Formula & System & Method & Remark & Result \\
\hline
amorphous SiO2 with 4.1 F per nm² & etch step (*O)SiF3 + *Si-F → *O-*Si + SiF4(g), where the two that stay were already bonded before the step (SiF4 leaving, with a neighbour's F; once the site has reacted with 1 HF), at the Si that starts bonded to F at 1.56, F at 1.57, F at 1.57 and O at 1.61 Å, whose 1.61 Å bond breaks, 1.45 nm² cell & r2SCAN+rVV10 & one patch of a glass that a learned potential made; one site of one small amorphous model; the saddle covers only part of the step; the saddle may be that of another motion; the surface is metastable, as it has a lower form; charges from the smooth valence density & Bader charge of the reacting O atom at the transition state -1.49 e; Bader charge of the reacting F atom at the transition state -0.86 e \\
hydroxylated α-Al2O3(0001), with 15.3 bridging OH per nm² & reaction O-H* + SnMe4 → O-SnMe3* + CH4 (first ligand exchange), 1.37 nm² cell & r2SCAN+rVV10 & charges from the smooth valence density & Bader charge on the reacting O atom in the transition state -1.53 e; Bader charge on the reacting H atom in the transition state 0.51 e; Bader charge on the reacting Sn atom in the transition state 1.75 e; Bader charge on the reacting C atom in the transition state -0.32 e \\